Calculated properties

## β-Si₃N₄ (0001) facet functionalized with NH₂ at 6.0/nm² and NH at 6.0/nm², surface N atom (bonded to 2 Si, and to Hf of the adsorbate; 1.5 Å below the adsorbate-free surface's top heavy atom) beside the adsorbed product of the step N-HfCl2(NH2)* + NH3 → N-HfCl(NH2)2* + HCl (earlier: HfCl4 binds at N-H and loses Cl as HCl, then NH3 replaces the grafted group's Cl with NH2, releasing HCl), coverage 0.67 per nm²
HSE06 ΔSCF on r²SCAN+rVV10 geometries results
remark: its lab check passed, but had no case like this; the product may have lower forms
core-level N 1s binding energy (from the vacuum level of the adsorbate-free surface, calibrated to one measured line): 399.64 eV
core-level N 1s binding-energy shift (relative to the substrate's own line): -0.80 eV